crystal & space group & case & method & mean density of states in a window of roughly ±0.4 eV centred on E$_F$ [states/eV per atom] \\
\hline
TiTa$_2$B$_4$ & Immm, no. 71 & substitutional tungsten on the tantalum site, 1/10 substitution & HISS & 0.166 \\